Calculations on the reaction SiCl4 → SiCl3* + Cl* on amorphous Si<sub>2</sub>N<sub>2</sub>O slab bearing NH<sub>2</sub> (1.7 nm⁻²), OH (3.4 nm⁻²) and NH (3.4 nm⁻²) (1.18 nm² of surface per supercell) with r2SCAN+rVV10 (remark: not checked against measurements; its edge-sharing tetrahedra may be unusually reactive; one patch of a glass that a learned potential made; the slab has a lower form) yield a reaction energy (from the separated reactants to the adsorbed products) of -1.38 eV.